Computed values

| compound | case | theory | energy relative to the unstrained cell [meV/atom] | mean in-plane stress, positive in tension [GPa] |
|---|---|---|---|---|
| quaternary Heusler MnCoNiSn | -0.5% biaxial strain in the (001) plane | MACE-MPA-0 (machine-learned potential) | 0.206 | -0.472 |